DFT results

| Compound | Space group | Case | Theory | Remark | Calculated band gap [eV] | observed |
|---|---|---|---|---|---|---|
| tetragonal Y4AgAl3 | P4/mmm | (110) facet, film thickness 10.0 Å | PBEsol | - | 0.0 | - |
| rhombohedral Zr4Se7S | R3m | - | HSE06 | - | 0.7 | - |
| monoclinic ZnW2Cu12 | C2/m | - | HSE06 | - | 0.0 | - |
| monoclinic PdPt3S8 | C2/m | - | HSE06 | - | 0.0 | - |
| La3AuZn2 | - | (110) film, ca. 8 Å thick, outermost gold exchanged for silver | r²SCAN | - | 0.0 | - |
| Ag2PdCoF6 | P-1 | - | r²SCAN | - | 0.6 | - |
| orthorhombic SnSi3 | Imm2 | (010) facet, H-capped slab of thickness 19.8 Å | PBEsol | - | 0.2 | - |
| orthorhombic MoRh2 | Pnma | (001) facet, film thickness 8.2 Å | HISS | - | 0.0 | bulk MoRh2 (ε, hexagonal, P63/mmc): band gap 0 eV (a metal, no gap) |
| cubic Ba2OsH6 | Fm-3m | - | HSE06 | - | 3.1 | - |
| monoclinic Be4Si3CN8 | C2 | - | RS-DDH | - | 5.3 | - |
| tetragonal Ta2Nb5 | I4/mmm | (110) facet, film thickness 4.6 Å | PBEsol+DMFT | - | 0.0 | - |
| rhombohedral YHfN2 | R-3m | (11-20) facet, film thickness 9.8 Å | HSE06 | - | 0.0 | - |
| MoReS3Te | Pmn21 | - | rVV10 | - | 0.0 | - |
| Ga3NPSb | Cm | - | HISS | - | 0.0 | - |
| monoclinic Bi8SeS5 | C2/m | - | r²SCAN+D3(BJ) | - | 0.0 | - |
| monoclinic Pd7Al3 | C2/m | (110) facet, film thickness 3.9 Å | r²SCAN | - | 0.0 | - |
| trigonal VMoC | P3m1 | - | BEEF-vdW | - | 0.0 | VMoC (hexagonal): band gap 0 eV (a metal, no gap) |
| Li6Ni2Ag | C2/m | - | PBEsol+DMFT | - | 0.0 | - |
| M-type GdTaO4 | C2/c | (110) surface, 14.4 Å film | HSEsol | - | 5.3 | - |
| K2IrCl2Br4 | C2/m | (001) surface, 5.8 Å film | HSE06 | doubtful | 1.1 | - |
| trigonal TiMo2 | P-3m1 | (10-11) facet, film thickness 8.9 Å | PBEsol | - | 0.0 | - |
| rhombohedral InGa3Sc2N6 | R3 | - | HSE06 | - | 3.0 | - |
| Ta3W2Mo | Cmmm | - | PBEsol+DMFT | - | 0.0 | - |
| orthorhombic Mg5La6Ag | Cmmm | - | HSE06 | - | 0.0 | - |